{"compound": "α-Al2O3(0001), clean to start with, with oxygen replaced by 2 chlorine atoms at 2.9 per nm²", "system": "recoil ejection of Cl from the surface, PKA: Cl with 2 Cl–Al bonds to the surface, depth from topmost atom: 0.24 Å, direction: outward normal, cell: 1.37 nm², temperature: 0 K", "method": "DFT-r2SCAN", "mean Cl–Al anchoring bond length, pre-kick [Å]": 2.29, "net atomic charge from Bader analysis of the Cl atom about to be kicked [e]": -0.81, "average net atomic charge (Bader) per Al atom bonded to it before the recoil is applied [e]": 2.45}